Simulation summary

Calculations on Fe2 Ir1 Pd1 in #123 with DFT-r2SCAN yield a field gradient Vzz (Fe) of 0.36 ×10²¹ V/m², a field gradient's asymmetry (Fe) of 0.00, a field gradient Vzz (Pd) of 3.33 ×10²¹ V/m², a field gradient's asymmetry (Pd) of 0.00, a quadrupole coupling size (Pd) of 53.1 MHz and a highest NQR line (Pd) of 15.9 MHz.

Calculations on As6 Ge6 Na1 in #12 with DFT-r2SCAN yield a field gradient Vzz (Na) of -0.20 ×10²¹ V/m², a field gradient's asymmetry (Na) of 0.86, a quadrupole coupling size (Na) of 0.508 MHz and a highest NQR line (Na) of 0.284 MHz.

Calculations on Cd1 O6 W1 Zr1 in #102 with DFT-r2SCAN yield a field gradient Vzz (W) of 6.32 ×10²¹ V/m² and a field gradient's asymmetry (W) of 0.77.

With DFT-r2SCAN, we obtain for P1 Pa1 Ru1 in #187 a field gradient Vzz (Ru) of 22.3 ×10²¹ V/m², a field gradient's asymmetry (Ru) of 0.00, a quadrupole coupling size (Ru) of 248 MHz, a highest NQR line (Ru) of 74.4 MHz, a field gradient Vzz (P) of -0.92 ×10²¹ V/m² and a field gradient's asymmetry (P) of 0.00.

With r2SCAN+rVV10, we obtain for Cs2 Ni2 Rh1 S4 in #69 a field gradient Vzz (Cs) of -6.36 ×10²¹ V/m², a field gradient's asymmetry (Cs) of 0.13, a quadrupole coupling size (Cs) of 0.528 MHz, a highest NQR line (Cs) of 0.113 MHz, a field gradient Vzz (Ni) of -11.9 ×10²¹ V/m² and a field gradient's asymmetry (Ni) of 0.58.

Calculations on Ag1 Ba1 O2 in #123 with DFT-r2SCAN yield a field gradient Vzz (Ag) of 11.5 ×10²¹ V/m², a field gradient's asymmetry (Ag) of 0.00, a field gradient Vzz (Ba) of -7.88 ×10²¹ V/m², a field gradient's asymmetry (Ba) of 0.00, a quadrupole coupling size (Ba) of 44.9 MHz and a highest NQR line (Ba) of 22.5 MHz.

Calculations on MgAu5 in C2/m with DFT-r2SCAN yield a field gradient Vzz (Mg) of 0.15 ×10²¹ V/m², a field gradient's asymmetry (Mg) of 0.59, a quadrupole coupling size (Mg) of 0.705 MHz and a highest NQR line (Mg) of 0.200 MHz.

Calculations on Cu1 Pt2 Sn4 in #166 with DFT-r2SCAN yield a field gradient Vzz (Cu) of -6.48 ×10²¹ V/m², a field gradient's asymmetry (Cu) of 0.00, a quadrupole coupling size (Cu) of 34.5 MHz and a highest NQR line (Cu) of 17.2 MHz.

Calculations on As2 O8 Ra3 in #166 with DFT-r2SCAN yield a field gradient Vzz (As) of -1.69 ×10²¹ V/m², a field gradient's asymmetry (As) of 0.00, a quadrupole coupling size (As) of 12.7 MHz and a highest NQR line (As) of 6.35 MHz.

Calculations on C30H40S2 in #2 with r2SCAN+rVV10 yield a field gradient Vzz (S) of 17.2 ×10²¹ V/m², a field gradient's asymmetry (S) of 0.74, a quadrupole coupling size (S) of 28.8 MHz and a highest NQR line (S) of 15.7 MHz.

With DFT-r2SCAN, we obtain for Ge4 Mg1 Sc4 in #62 a field gradient Vzz (Mg) of -1.05 ×10²¹ V/m², a field gradient's asymmetry (Mg) of 0.63, a quadrupole coupling size (Mg) of 5.08 MHz and a highest NQR line (Mg) of 1.43 MHz.

With r2SCAN+rVV10, we obtain for C7H7NO6Zn in #15 a field gradient Vzz (N) of -7.31 ×10²¹ V/m², a field gradient's asymmetry (N) of 0.21, a quadrupole coupling size (N) of 3.61 MHz, a highest NQR line (N) of 2.90 MHz, a field gradient Vzz (Zn) of 6.09 ×10²¹ V/m² and a field gradient's asymmetry (Zn) of 0.68.

With DFT-r2SCAN, we obtain for Fe1 In1 Se3 Zr1 in #63 a field gradient Vzz (Zr) of 1.69 ×10²¹ V/m², a field gradient's asymmetry (Zr) of 0.08, a quadrupole coupling size (Zr) of 7.18 MHz and a highest NQR line (Zr) of 2.15 MHz.

With DFT-r2SCAN, we obtain for BaMg2NiIn in P4/mmm a field gradient Vzz (Mg) of -3.08 ×10²¹ V/m², a field gradient's asymmetry (Mg) of 0.20, a quadrupole coupling size (Mg) of 14.8 MHz, a highest NQR line (Mg) of 4.41 MHz, a field gradient Vzz (In) of -23.0 ×10²¹ V/m² and a field gradient's asymmetry (In) of 0.00.

With r2SCAN+rVV10, we obtain for Li2UAt6 in P-31m a field gradient Vzz (Li) of 0.00 ×10²¹ V/m², a field gradient Vzz (At) of 18.8 ×10²¹ V/m² and a field gradient's asymmetry (At) of 0.13.

Calculations on K3Cd2Cl7 in I4/mmm with r2SCAN+rVV10 yield a field gradient Vzz (Cd) of -2.95 ×10²¹ V/m² and a field gradient's asymmetry (Cd) of 0.00.